* elementary step CH2CHCHCH* + O* → CH2CHCCH* + OH* on Ir(100): r²SCAN+rVV10//rev-vdW-DF2 (remark: the same calculation in rev-vdW-DF2 missed its lab check) ΔE‡ from the separately adsorbed reactants 1.36 eV
* surface reaction HfCl4* + SiH3* → HfCl3* + SiH3Cl* on the Si-terminated HfSi(210) surface (axes b < c < a): rev-vdW-DF2 (remark: this method missed its lab check) ΔE‡ from the separately adsorbed reactants 0.88 eV
* reaction of adsorbed Al(CH3) with adsorbed H to form adsorbed Al and adsorbed CH4 on Al-terminated NiAl(100): optB88-vdW//rev-vdW-DF2 (remark: the same calculation in rev-vdW-DF2 missed its lab check) ΔE‡ from the separately adsorbed reactants 2.03 eV
* surface step MoI4* + Si* → MoI3* + SiI* on an Mo(110) slab carrying 10.7 preadsorbed Si atoms per nm², surface cell area 1.12 nm²: r²SCAN+rVV10//rev-vdW-DF2 (remark: the same calculation in rev-vdW-DF2 missed its lab check on clean surfaces' barriers; an adsorbed state may be short-lived; a lower path, on which other bonds change too, may exist) ΔE‡ from the separately adsorbed reactants 0.58 eV